DFT results

Q: What does r²SCAN give for a CsRbSb2S4(100) slab in No. 5 (7.9-Å-thick slab)?
A: The E_surf is 0.15 J m⁻².